gaseous Rh(NH2)(OAc)2, name: bis(acetato)(amido)rhodium / ωB97X-D3(BJ) / d(Rh–N): 1.827 Å / shortest distance from the central rhodium atom to a ligand oxygen atom: 2.068 Å / maximum Rh–O distance (central atom to ligand): 2.088 Å / minimum N-Rh-O angle: 95 deg / maximum bond angle θ(N-Rh-O): 140 deg / minimum O-Rh-O angle: 63 deg
gaseous Rh(NH2), name: amidorhodium / ωB97X-D3(BJ) / d(Rh–N): 1.896 Å
gaseous Rh(NH2)(OAc)2⁺, doublet, cation of: bis(acetato)(amido)rhodium / ωB97X-D3(BJ) / d(Rh–N): 1.824 Å / shortest distance from the central rhodium atom to a ligand oxygen atom: 2.012 Å / maximum Rh–O distance (central atom to ligand): 2.026 Å / minimum N-Rh-O angle: 91 deg / maximum bond angle θ(N-Rh-O): 95 deg / minimum O-Rh-O angle: 64 deg
the gas-phase protolysis Rh(CH2CHCH2)3 + (CH3)3CNH2 → Rh((CH3)3CNH)(CH2CHCH2)2 + CH3CHCH2 / ωB97X-D3(BJ) / new Rh–N bond length in the first product: 1.97 Å / Mayer bond index for the Rh-N bond formed in the first product: 0.75 / Hirshfeld stockholder charge on the first product's rhodium atom: 0.40 e / length of the newly formed H–C bond in the second product: 1.10 Å / MBO of the newly formed H–C bond in product 2: 0.96